Computed values

Within LAK ΔSCF on r²SCAN geometries, an O atom (neighbours Zn at 1.95 Å (which has 4 O), Zn at 2.13 Å (4 O), In at 2.18 Å (5 O), In at 2.30 Å (6 O); 2.21 Å from the defect) at an O vacancy (charge +2; the missing O was bonded to 1 In and 4 Zn; nearest metals Zn at 2.0 Å, Zn at 2.0 Å, In at 2.3 Å, Zn at 2.8 Å and Zn at 2.9 Å) in a-In-Zn-O (cation ratio In:Zn = 1:3) (remark: not checked against measurements; a learned potential made the glass; without the cell's charged background, about 0.2 eV higher per unit of positive charge) is found to have an O 1s core-level shift (CLS) from the mean O binding energy in the pristine film of 0.27 eV.
Within r²SCAN ΔSCF, interstitial O (O_i) in monoclinic Ga2O3 (charge 0, on the O site with 3 Ga at 1.84 to 1.94 Å, atom: O with 3 Ga at 1.84 to 1.92 Å, 2.5 Å from the defect) (remark: such values missed their lab check) is found to have an O 1s XPS chemical shift vs. the equivalent site in the defect-free crystal of -0.26 eV, an O 1s binding energy minus its site-averaged value in the defect-free lattice of -0.48 eV, an initial-state contribution to the O 1s core-level shift relative to the same site in the perfect crystal of -0.30 eV and a ΔE_B(O 1s) due to final-state effects (vs. the same site in the pristine host) of 0.04 eV.
An O atom (bonded to 3 Ga at 1.83 to 1.93 Å; 6.1 Å into the amorphous InGa3Zn2O8 from the interface) in a stack of a-Al2O3/a-InGa3Zn2O8 stack was studied in r²SCAN ΔSCF on HSE06 geometries (remark: atoms' shifts narrowly missed their lab check; one small model of the interface), where its ΔBE(O 1s) vs. the amorphous InGa3Zn2O8 interior mean equals 0.51 eV.
Within HSE06 ΔSCF on r²SCAN geometries, an O atom (neighbours In at 2.16 Å (which has 5 O), In at 2.16 Å (5 O), Ga at 2.17 Å (5 O), In at 2.24 Å (6 O)) in amorphous In-Ga-Zn oxide (In:Ga:Zn = 3:1:2) (defect-free, quenched sample 4) (remark: not checked against measurements; a learned potential made the glass) is found to have an O 1s core-level shift (CLS) from the mean O binding energy in the pristine film of -0.50 eV.